Calculated properties

| crystal | space group | case | functional | typical Sb–Sb nearest-neighbor distance [Å] | typical separation of Sb from its nearest Al neighbour [Å] | typical Al–Al nearest-neighbor distance [Å] |
|---|---|---|---|---|---|---|
| Al | Fm-3m | Sb randomly substituted for Al, 2.9 defects per 100 lattice sites | GGA-PBEsol | 4.47 | 2.89 | 2.80 |